When an O atom (bonded to 3 Ga; 3.58 Å from the defect) at interstitial H (charge -1; as a hydroxyl; nearest metals Ga at 2.5 Å, Zn at 2.5 Å, Zn at 2.5 Å, Zn at 2.6 Å and Ga at 2.7 Å) in amorphous Ga-Zn oxide (Ga:Zn = 2:1) is calculated with r²SCAN (remark: such values missed their lab check; a learned potential made the glass; metals trap two of the electrons; includes a lasting rearrangement of the glass), the ¹⁷O quadrupolar coupling constant C_Q is 6.06 MHz and the electric-field-gradient (EFG) asymmetry η is 0.29. We ran LAK on r2SCAN geometries on an O atom (bonded to 2 In and 1 Ga; 3.73 Å from the defect) at interstitial H (charge +1; as a hydroxyl; nearest metals Ga at 2.5 Å, In at 2.6 Å, Ga at 2.7 Å, Ga at 2.8 Å and In at 3.2 Å) in a-InGaO (In:Ga = 1:2) (remark: such values missed their lab check; a learned potential made the glass) and found that its ¹⁷O quadrupolar coupling constant C_Q is 4.73 MHz. When an O atom (bonded to 4 In; 2.98 Å from the defect) at an O vacancy (charge 0; the missing O was bonded to 4 In; nearest metals In at 1.9 Å, In at 2.1 Å, In at 2.3 Å, In at 2.8 Å and In at 3.9 Å) in amorphous In2O3 is calculated with LAK on r2SCAN geometries (remark: such values missed their lab check; a learned potential made the glass; the structure isn't a minimum in HSE06; it may ionize in a larger cell), the ¹⁷O quadrupolar coupling constant C_Q is 4.66 MHz. We ran LAK on r2SCAN geometries on an O atom (bonded to 1 In, 1 Ga and 1 Zn; 3.45 Å from the defect) at interstitial H (charge -1; as a hydroxyl; nearest metals Ga at 2.3 Å, Zn at 2.5 Å, Ga at 2.5 Å, Ga at 2.8 Å and Zn at 3.0 Å) in amorphous mixed oxide of indium, gallium and zinc in the atomic proportions 1:1:2 (remark: such values missed their lab check; a learned potential made the glass; metals trap two of the electrons, and in HSE06 such forms are almost never as stable as charge +1; includes a lasting rearrangement of the glass) and found that its ¹⁷O quadrupolar coupling constant C_Q is 5.02 MHz. We ran r²SCAN on an O atom (bonded to 1 In, 1 Ga and 1 Zn; 2.57 Å from the defect) at an O vacancy holding two H (charge +2; as one H on metal and a hydroxyl; the missing O was bonded to 2 In, 1 Ga and 1 Zn; nearest metals Zn at 1.8 Å, Ga at 1.9 Å, In at 2.8 Å, In at 2.8 Å and In at 3.2 Å) in amorphous mixed oxide of indium, gallium and zinc in the atomic proportions 3:2:1 (remark: such values missed their lab check; a learned potential made the glass) and found that its ¹⁷O quadrupolar coupling constant C_Q is 3.23 MHz and its electric-field-gradient (EFG) asymmetry η is 0.47. We ran HSE06 on r2SCAN geometries on an O atom (bonded to 2 In and 1 Zn; 3.92 Å from the defect) at an O vacancy (charge +2; the missing O was bonded to 4 In; nearest metals In at 2.1 Å, In at 2.2 Å, In at 2.5 Å, In at 2.6 Å and Zn at 3.4 Å) in amorphous mixed oxide of indium, gallium and zinc in the atomic proportions 10:1:1 (remark: such values missed their lab check; a learned potential made the glass) and found that its ¹⁷O quadrupolar coupling constant C_Q is 4.93 MHz. When an O atom (bonded to 1 In and 2 Ga at 1.84 to 2.23 Å) in amorphous In-Ga oxide (In:Ga = 1:5) (defect-free, quenched sample 8) is calculated with r²SCAN (remark: such values missed their lab check; a learned potential made the glass), the ¹⁷O quadrupolar coupling constant C_Q is 6.38 MHz and the electric-field-gradient (EFG) asymmetry η is 0.69. We ran HSE06 on r2SCAN geometries on an O atom (bonded to 1 In and 2 Ga; 2.80 Å from the defect) at an O vacancy holding two H (charge 0; as two H on metals; the missing O was bonded to 1 In and 3 Zn; nearest metals Zn at 1.8 Å, In at 1.9 Å, Zn at 2.0 Å, Zn at 3.2 Å and Zn at 3.2 Å) in amorphous InGaZnO4 of low density (4.75 g/cm³) (remark: such values missed their lab check; a learned potential made the glass; includes a lasting rearrangement of the glass) and found that its ¹⁷O quadrupolar coupling constant C_Q is 5.12 MHz. We ran r²SCAN on an O atom (bonded to 3 Ga; 2.77 Å from the defect) at interstitial H (charge -1; as H on metal; nearest metals Ga at 1.8 Å, In at 1.9 Å, Ga at 3.1 Å, Ga at 3.3 Å and Ga at 3.3 Å) in amorphous mixed oxide of indium, gallium and zinc in the atomic proportions 1:3:2 (remark: such values missed their lab check; a learned potential made the glass; usually not the lowest form at this charge; includes a lasting rearrangement of the glass) and found that its ¹⁷O quadrupolar coupling constant C_Q is 6.33 MHz and its electric-field-gradient (EFG) asymmetry η is 0.19. We ran r²SCAN on an O atom (bonded to 1 Ga and 2 Zn; to 2 Ga and 2 Zn without the defect; 1.92 Å from the defect) at an O vacancy (charge +2; the missing O was bonded to 1 Ga and 3 Zn; nearest metals Zn at 2.3 Å, Zn at 2.4 Å, Zn at 2.7 Å, Ga at 3.0 Å and Ga at 3.5 Å) in amorphous Ga-Zn oxide (Ga:Zn = 1:2) (remark: such values missed their lab check; a learned potential made the glass) and found that its ¹⁷O quadrupolar coupling constant C_Q is 4.89 MHz and its electric-field-gradient (EFG) asymmetry η is 0.69. When an O atom (bonded to 1 In and 3 Ga at 1.87 to 2.41 Å) in amorphous mixed oxide of indium, gallium and zinc in the atomic proportions 1:2:1 (defect-free, melt-quenched sample 8) is calculated with r²SCAN (remark: such values missed their lab check; a learned potential made the glass), the ¹⁷O quadrupolar coupling constant C_Q is 3.62 MHz and the electric-field-gradient (EFG) asymmetry η is 0.37. When an O atom (bonded to 2 Ga and 1 Zn; 3.81 Å from the defect) at interstitial H (charge -1; as a hydroxyl; nearest metals Ga at 2.5 Å, Zn at 2.6 Å, Zn at 2.7 Å, Ga at 2.7 Å and Ga at 3.6 Å) in a-GaZnO (Ga:Zn = 1:1) is calculated with HSE06 on r2SCAN geometries (remark: such values missed their lab check; a learned potential made the glass; metals trap two of the electrons; includes a lasting rearrangement of the glass), the ¹⁷O quadrupolar coupling constant C_Q is -3.53 MHz. When an O atom (bonded to 3 In and 1 Zn; 2.79 Å from the defect) at an O vacancy holding one H (charge +1; as H on metal; the missing O was bonded to 2 In and 2 Zn; nearest metals Zn at 2.0 Å, In at 2.3 Å, In at 2.3 Å, Zn at 3.0 Å and Zn at 3.1 Å) in amorphous mixed oxide of indium, gallium and zinc in the atomic proportions 2:1:3 is calculated with LAK on r2SCAN geometries (remark: such values missed their lab check; a learned potential made the glass), the ¹⁷O quadrupolar coupling constant C_Q is 1.90 MHz. We ran HSE06 on r2SCAN geometries on an O atom (bonded to 1 In and 2 Ga; 3.91 Å from the defect) at interstitial H (charge -1; as a hydroxyl; nearest metals Zn at 2.4 Å, Zn at 2.5 Å, In at 2.6 Å, Ga at 2.9 Å and Ga at 3.3 Å) in amorphous mixed oxide of indium, gallium and zinc in the atomic proportions 2:3:1 (remark: such values missed their lab check; a learned potential made the glass; metals trap two of the electrons, and in HSE06 such forms are almost never as stable as charge +1; includes a lasting rearrangement of the glass) and found that its ¹⁷O quadrupolar coupling constant C_Q is 6.18 MHz. We ran r²SCAN on an O atom (bonded to 2 In and 2 Zn; 2.83 Å from the defect) at an O vacancy holding one H (charge +1; as H on metal; the missing O was bonded to 2 Ga and 1 Zn; nearest metals Ga at 1.7 Å, Zn at 2.1 Å, Ga at 2.8 Å, Zn at 2.9 Å and In at 3.4 Å) in amorphous mixed oxide of indium, gallium and zinc in the atomic proportions 2:1:2 (remark: such values missed their lab check; a learned potential made the glass; includes a lasting rearrangement of the glass) and found that its ¹⁷O quadrupolar coupling constant C_Q is -2.04 MHz and its electric-field-gradient (EFG) asymmetry η is 0.29. We ran HSE06 on r2SCAN geometries on an O atom (bonded to 2 In and 1 Ga; 2.44 Å from the defect) (the lower in coupling of 2 such) at interstitial H (charge -1; as H on metal; nearest metals In at 2.0 Å, In at 2.1 Å, In at 2.1 Å, In at 2.4 Å and In at 4.0 Å) in a-InGaO (In:Ga = 3:1) (remark: such values missed their lab check; a learned potential made the glass; usually not the lowest form at this charge) and found that its ¹⁷O quadrupolar coupling constant C_Q is 5.05 MHz.